- a Ga dangling bond (backed by two Sb and one O) near the interface of Al2O3 on Ga-terminated GaSb(001), 0.0 Å into the GaSb from interface 1, the upper cation-terminated (001) face of GaSb against Al2O3: hybrid DFT (HSE06) (remark: one site in one model; this method failed its lab check on Si and SiC; includes rebonding) configuration-coordinate difference ΔQ between the +1 and -1 charge states 14.3 amu^½ Å